First-principles data

glassy MgSiO3, reaction Si-O + HF → Si-F + H-O of one molecule with one Si-O bond, single site picked for low TS energy, d(Si–O) = 1.59 Å, attacked Si coordination 4 O, leaving O coordination 1 Si + 2 Mg, angles to the bond at that O = 90°, 135°
functional: PBE0-D3(BJ) on r²SCAN+rVV10 geometries
remark: a learned potential made the glass; the highest of 2 saddles; the attacked bond doesn't fully break
theoretical gap of the cell at Γ (at the transition state): 6.16 eV